When amorphous Si–Y–O–N (24.5 at.% Si, 15 at.% Y, 38.1 at.% O and 22.4 at.% N) is calculated with r²SCAN+rVV10 (remark: a learned potential made the glass), the density is 3.846 g/cm³, the Young's modulus is 118.070 GPa, the mean coordination of the cations is 4.941, the mean bond length is 2.019 Å and the formation energy is -2.577 eV/atom.
When amorphous Ge3Te5S2 is calculated with r²SCAN+rVV10 (remark: a learned potential made the glass; its conductivities tend to be high), the Cahill-Pohl minimum thermal conductivity at 300 K is 0.26 W/(m K), the Cahill-Pohl minimum thermal conductivity at high temperature is 0.27 W/(m K), the longitudinal speed of sound is 2.32 km/s and the transverse speed of sound is 1.26 km/s.
We ran r²SCAN+rVV10 on amorphous Al58Sc22Si20 oxide (remark: a learned potential made the glass; this method failed its lab check; its conductivities tend to be low) and found that its Allen-Feldman thermal conductivity (600 K) is 1.47 W/(m K).
When amorphous Ga–Sn–In–O (14.3 at.% Ga, 12.4 at.% Sn, 10.9 at.% In and 62.5 at.% O) is calculated with r²SCAN+rVV10 (remark: a learned potential made the glass), the harmonic heat capacity (500 K) is 0.473 J/(g K) and the harmonic heat capacity (600 K) is 0.488 J/(g K).
When amorphous Ge45As6Se49 is calculated with r²SCAN+rVV10 (remark: a learned potential made the glass; its conductivities tend to be high), the Cahill-Pohl minimum thermal conductivity at 300 K is 0.35 W/(m K), the Cahill-Pohl minimum thermal conductivity at high temperature is 0.36 W/(m K), the longitudinal speed of sound is 2.75 km/s and the transverse speed of sound is 1.53 km/s.
When amorphous Ga35Sn33Zn32 oxide is calculated with r²SCAN+rVV10 (remark: a learned potential made the glass), the electronic dielectric constant is 4.00 and the static dielectric constant is 13.8.
When amorphous AsSe is calculated with DFT-r2SCAN (remark: a learned potential made the glass), the static dielectric constant is 11.987.
We ran DFT-r2SCAN on amorphous Zr–Ti–Sr–Si–O (10.5 at.% Zr, 10.1 at.% Ti, 8.3 at.% Sr, 7.2 at.% Si and 63.9 at.% O) (remark: a learned potential made the glass) and found that its static dielectric constant is 15.482.
When amorphous Sb40As21Si9Se30 is calculated with r²SCAN+rVV10 (remark: a learned potential made the glass; its conductivities tend to be high), the Cahill-Pohl minimum thermal conductivity at 300 K is 0.31 W/(m K), the Cahill-Pohl minimum thermal conductivity at high temperature is 0.31 W/(m K), the longitudinal speed of sound is 2.53 km/s and the transverse speed of sound is 1.41 km/s.
We ran r²SCAN+rVV10 on amorphous GeSbTe (atomic ratio Ge:Sb:Te = 40:9:51) (remark: a learned potential made the glass; this method failed its lab check; its conductivities tend to be low) and found that its Allen-Feldman thermal conductivity (100 K) is 0.162 W/(m K), its Allen-Feldman thermal conductivity (150 K) is 0.169 W/(m K), its Allen-Feldman thermal conductivity (200 K) is 0.172 W/(m K), its Allen-Feldman thermal conductivity (250 K) is 0.174 W/(m K), its Allen-Feldman thermal conductivity (400 K) is 0.175 W/(m K) and its Allen-Feldman thermal conductivity (500 K) is 0.176 W/(m K).
When amorphous Ga–Zn–O (31.6 at.% Ga, 10.5 at.% Zn and 57.9 at.% O) is calculated with r²SCAN+rVV10 (remark: a learned potential made the glass), the density is 5.183 g/cm³, the Young's modulus is 104.019 GPa, the mean coordination of the cations is 4.414, the mean bond length is 1.907 Å and the formation energy is -1.908 eV/atom.
We ran DFT-r2SCAN on amorphous Si–La–Al–O (14.8 at.% Si, 13.7 at.% La, 8.5 at.% Al and 63 at.% O) (remark: a learned potential made the glass) and found that its static dielectric constant is 11.580.
We ran r²SCAN+rVV10 on amorphous Si65Na30B5 oxide (remark: a learned potential made the glass) and found that its Cahill-Pohl minimum thermal conductivity at 300 K is 1.0 W/(m K), its Cahill-Pohl minimum thermal conductivity at high temperature is 1.1 W/(m K), its longitudinal speed of sound is 5.34 km/s and its transverse speed of sound is 3.19 km/s.
When amorphous Si–Al–Zn–Ba–O (17.5 at.% Si, 9 at.% Al, 8.2 at.% Zn, 4.3 at.% Ba and 61 at.% O) is calculated with r²SCAN with HSE06's shift (remark: a learned potential made the glass), the theoretical Tauc gap is 5.137 eV and the refractive index at 633 nm is 1.620.
We ran r²SCAN+rVV10 on amorphous Al–Mg–Si–O (25.3 at.% Al, 13.9 at.% Mg, 3 at.% Si and 57.8 at.% O) (remark: a learned potential made the glass; this method failed its lab check; its conductivities tend to be low) and found that its Allen-Feldman thermal conductivity at 300 K is 1.43 W/(m K) and its thermal diffusivity at 300 K is 0.576 mm²/s.
We ran r²SCAN with HSE06's shift on amorphous Zn–Ga–O (37 at.% Zn, 10.4 at.% Ga and 52.6 at.% O) (remark: a learned potential made the glass) and found that its refractive index at 633 nm is 1.995.